Computed values

MACE-MPA-0 (machine-learned potential) run on CoAl (R-3m), Ru substituting for Co, 1 in 16 finished: substitution energy = -0.2 eV
r2SCAN meta-GGA run on Ga3AlN2P2 (Cmm2) (remark: doubtful: it includes the strain energy of another functional's geometry) finished: energy of formation = -0.5 eV/atom